r2SCAN gives trigonal ZnIrTi [P-3m1] a shear modulus G of 60 GPa and an elastic modulus of 164 GPa.
PBEsol gives rhombohedral Zr3C [R-3m] a shear modulus G of 38 GPa and an elastic modulus of 103 GPa.